Simulation summary

We ran DFT-HSE06 on CoAg2Cu (Pmm2) (remark: doubtful: the cells may be in different spin or electronic states, so their differences needn't come from the stated change) and found that its density of states within about 0.4 eV of the Fermi energy is 0.281 states/eV per atom and its spin polarization around the Fermi energy is -15.62 %.
We ran DFT-r2SCAN on the (010) surface of MgCoAs (Pnma) (9.8 Å film) and found that its WF is 4.30 eV.
When a Sr4HgPb2(10-11) slab (#166) (9.6 Å film) is calculated with vdW-DF2 (remark: doubtful: it includes the strain energy of another functional's geometry), the surface formation energy is 0.66 J m-2.
We ran DFT-r2SCAN on a Te_I center in Tl6SI4 (#128) (1 in 16) and found that its lattice parameter along the a axis is 9.298 Å, its c-axis length is 9.791 Å, its mean dopant–neighbour distance over the 6 closest atoms is 3.365 Å and its per-atom volume change ΔV/V0 is -0.858 %.
We ran DFT-HSE06 on a Vac_Zn^{×} center (site 1 of 2) in Zn2SnAs3 (#9) (36-atom cell) and found that its density of states within about 0.4 eV of the Fermi energy is 0.226 states/eV per atom.
When a (10-10)-oriented film of Sc2InN (about 14 Å thick (on the ordered crystal's own axes), with Tl for the outermost In) is calculated with HISS, the density of states within about 0.2 eV of the Fermi energy is 0.471 states/eV per atom.
When an Al_Si^{×} center in AgAlSiTe4 (#82) (35-atom cell) is calculated with DFT-r2SCAN, the average outward displacement of the defect's nearest neighbors is 0.081 Å and the maximum change in position of a host atom is 0.081 Å.
We ran DFT-PBEsol on VCrFeSi (F-43m) and found that its bulk modulus K is 251 GPa.
When a Sn_Sb center in ordered InP0.25As0.25Sb0.5 (#115) (1 in 8) is calculated with MS0 (remark: doubtful: it includes the strain energy of another functional's geometry), the substitutional energy is 0.69 eV.
We ran MVS on CuTaVO6 (#1) (remark: not the ground state) and found that its magnetic moment per atom is 0.11 μ_B/atom.
When K2TlVSe4 (I-42m) is calculated with DFT-HSE06, the formation energy from the elements is -0.98 eV/atom.
We ran DFT-r2SCAN on a Nb2Si(101) slab (#140) (7.8 Å film) and found that its WF is 3.88 eV.
We ran DFT-r2SCAN on a TaMo6(100) slab (#139) (4.7 Å film) and found that its density of states within about 0.2 eV of the Fermi energy is 0.964 states/eV per atom.
We ran mTASK on a Cu_Co center in Ac2CoSnO6 (#12) (1 in 4) (remark: not the ground state) and found that its net spin magnetization integrated over the cell is 10 Bohr magnetons and its maximum local spin moment is 2.757 Bohr magnetons.
We ran DFT-HSE06 on the (100) surface of LiO3 (Imm2) (6.8 Å film) and found that its density of states within about 0.2 eV of the Fermi energy is 0.298 states/eV per atom.
We ran DFT-PBEsol on a Re_Mn center in orthorhombic MnAl6 (1 in 4) and found that its density of states within about 0.4 eV of the Fermi energy is 0.320 states/eV per atom.
We ran r²SCAN+SOC on a C_i^{×} center in Zr4NiGe (#97) (24-atom cell, from the pure elements) (remark: doubtful: it includes the strain energy of another functional's geometry) and found that its defect formation energy is -0.48 eV.
When Li substituting for Cu in ZrCuGa (Pnma) (1 in 8) is calculated with SevenNet-0 (machine-learned potential), the substitutional energy is 0.53 eV.
We ran DFT-r2SCAN on the (11-20) surface of RbNaTeBr6 (P312) (14.7 Å film) and found that its theoretical Eg (direct) is 1.563 eV.
We ran DFT (LDA) on an ordered Cd0.8Hg0.2Se0.2Te0.8(010) slab (#8) (6.8 Å film) and found that its theoretical Eg (direct) is 1.401 eV.
We ran DFT-r2SCAN on a Ga_Ge center (next to 3 Ir and 6 Mg) in MgIrGe (#189) (1 in 9) and found that its lattice parameter along the a axis is 6.613 Å, its c-axis length is 3.773 Å, its mean dopant–neighbour distance over the 9 closest atoms is 2.668 Å and its per-atom volume change ΔV/V0 is -0.084 %.
When Rh3Cu3S8 (R-3m) is calculated with PBEsol+DMFT, the largest long-lived d-shell local moment in the paramagnetic state is 0.061 Bohr magnetons and the largest instantaneous d-shell moment m_inst is 1.207 Bohr magnetons.
When a neutral vanadium-on-Mo antisite in Ta2VMoC2 (#156) (24-atom cell, from the pure elements) is calculated with DFT-HSE06 (remark: doubtful: it includes the strain energy of another functional's geometry), the defect formation energy is -0.47 eV.
When an Au_Zn^{×} center in Zr2AuZn (#123) (32-atom cell) is calculated with DFT-r2SCAN, the average outward displacement of the defect's nearest neighbors is 0.020 Å and the maximum change in position of a host atom is 0.045 Å.